Sc2Co12P7 (P-6) by r²SCAN => states at the Fermi level per eV per atom of its element (Sc 3d) 0.38, states at the Fermi level per eV per atom of its element (Co 3d) 0.44, states at the Fermi level per eV per atom of its element (P 3p) 0.13
Y3Pd2Au (Cmmm) by r²SCAN => states at the Fermi level per eV per atom of its element (Y 4d) 0.73, states at the Fermi level per eV per atom of its element (Pd 4d) 0.20, states at the Fermi level per eV per atom of its element (Au 5d) 0.097